Computed values

ωB97M-V/SMD//B3LYP-D4 with 12 explicit outer waters predicts that [ZrF2(H2O)6]2+ (solvent: water) (dodecahedral, S = 0) has a combined IAO charge of all outer-sphere H2O molecules of 0.69 e.